Rh (fcc) sigma-9 (221)[1-10] symmetric tilt boundary containing Ge (Rh substitutional site, 2.4 Å off the boundary plane, 1 solute/0.87 nm²) was studied in r2SCAN meta-GGA (remark: this method missed its lab check), where its segregation energy from a substitutional site in bulk Rh (negative if bound) equals -0.10 eV.